Ag3Au4 (I4/mmm, no. 139) | r2SCAN meta-GGA | R at λ = 450 nm 52 % | R at λ = 550 nm 74 % | R at λ = 633 nm 88 % | R at λ = 650 nm 90 %
SrCr(PO4)2 (C2/m, no. 12) | HSE06 hybrid DFT | maximum magnitude of the atomic-sphere moment μ(Cr) 1.72 Bohr magnetons
RuPd2Pt8 (C2/m, no. 12) | r2SCAN meta-GGA | absolute value of the nuclear quadrupole coupling constant of palladium 10.9 MHz | position of the highest-frequency peak in the palladium NQR spectrum 2.89 MHz
Ti4Co2Ga5 (P2/m, no. 10) | r2SCAN meta-GGA | theoretical band gap Eg 0.00 eV